Calculated properties

orthorhombic HoMgFe2Co2 (space group Imm2)
functional: r²SCAN+rVV10
density: 7.94 g cm⁻³
E_hull (compound itself excluded from the hull): 119 meV per atom
D(E_F): 0.63 per eV per atom

Pd2Sn (space group Pnma)
functional: r²SCAN
density: 10.92 g cm⁻³
E_hull (compound itself excluded from the hull): -12 meV per atom
cohesive energy (E_coh): 4.35 eV/atom
D(E_F): 0.36 per eV per atom
experiment: density 11.08 g/cm³ (paolovite, calculated from cell, X-ray)

cubic pyrochlore Y2Ge2O7
functional: r²SCAN
density: 5.90 g cm⁻³
E_hull (compound itself excluded from the hull): -54 meV per atom
cohesive energy (E_coh): 6.09 eV/atom

orthorhombic La3AsS6 (space group Cmc21)
functional: r²SCAN+rVV10
density: 4.20 g cm⁻³
E_hull (compound itself excluded from the hull): 69 meV per atom
cohesive energy (E_coh): 5.31 eV/atom

monoclinic YSbS3 (space group P21/m)
functional: r²SCAN+D4
density: 4.10 g cm⁻³
E_hull (compound itself excluded from the hull): 50 meV per atom

Pb2HfZrO6 (space group R3)
functional: r²SCAN
density: 9.01 g cm⁻³
E_hull (compound itself excluded from the hull): 24 meV per atom
cohesive energy (E_coh): 6.21 eV/atom

orthorhombic Ca3Bi2O (space group Cmcm)
functional: r²SCAN
density: 5.74 g cm⁻³
E_hull (compound itself excluded from the hull): 33 meV per atom
cohesive energy (E_coh): 3.95 eV/atom
D(E_F): 0.13 per eV per atom

tetragonal SrPd2Ga2 (space group P4/nmm)
functional: r²SCAN
density: 7.33 g cm⁻³
E_hull (compound itself excluded from the hull): 19 meV per atom
cohesive energy (E_coh): 3.89 eV/atom
D(E_F): 0.48 per eV per atom

CsCl-type CdO
functional: r²SCAN
density: 8.83 g cm⁻³
E_hull (compound itself excluded from the hull): 422 meV per atom
D(E_F): 0.06 per eV per atom
experiment: CdO (Fm-3m): density 8.15 g/cm³ (293 K, crystalline)

monoclinic PdTeI2 (space group P21/m)
functional: r²SCAN+rVV10
density: 6.59 g cm⁻³
cohesive energy (E_coh): 2.74 eV/atom
D(E_F): 0.048 per eV per atom

trigonal ordered Hf0.5Zr1.5C (space group P-3m1)
functional: r²SCAN
density: 7.69 g cm⁻³
E_hull (compound itself excluded from the hull): 53 meV per atom
cohesive energy (E_coh): 7.14 eV/atom
D(E_F): 0.55 per eV per atom

LiSr3Al (space group Cmcm)
functional: r²SCAN+rVV10
density: 2.65 g cm⁻³
E_hull (compound itself excluded from the hull): 35 meV per atom
cohesive energy (E_coh): 2.31 eV/atom
D(E_F): 0.79 per eV per atom

cubic Ni (space group Fm-3m)
functional: r²SCAN
density: 9.26 g cm⁻³
E_hull (compound itself excluded from the hull): 0 meV per atom
cohesive energy (E_coh): 4.65 eV/atom
D(E_F): 1.18 per eV per atom
experiment: density 8.89 g/cm³ (fcc), cohesive energy 430.1 kJ/mol (enthalpy of atomisation)

K2SbAs (space group P21/c)
functional: r²SCAN+rVV10
density: 3.38 g cm⁻³
E_hull (compound itself excluded from the hull): 21 meV per atom
cohesive energy (E_coh): 2.48 eV/atom

orthorhombic Zr2Ru3Ga9 (space group Cmcm)
functional: r²SCAN
density: 8.40 g cm⁻³
E_hull (compound itself excluded from the hull): 16 meV per atom
cohesive energy (E_coh): 4.49 eV/atom
D(E_F): 0.41 per eV per atom

orthorhombic DyCoB4 (space group Pbam)
functional: r²SCAN
density: 7.73 g cm⁻³
E_hull (compound itself excluded from the hull): -25 meV per atom
D(E_F): 0.07 per eV per atom